Formula	System	Method	Remark	EB − ⟨EB⟩ for Hf 4f (average taken inside the amorphous HfO2) [eV]
a-HfO2 on a-In3GaZn2O8	Hf atom (bonded to 8 O at 2.04 to 2.42 Å; 5.2 Å into the amorphous HfO2 from the interface) in a stack	HSE06 ΔSCF	atoms' shifts narrowly missed their lab check; one small model of the interface; the frozen core made Hf's shifts 21% too large in test molecules	-0.38